First-principles data

Ba3MgTe4 (Pm-3m) / PBEsol (remark: doubtful: the cell and its end members may not have kept one structure) / energy relative to the composition-weighted average of BaTe and MgTe in their Fm-3m forms 143.9 meV atom⁻¹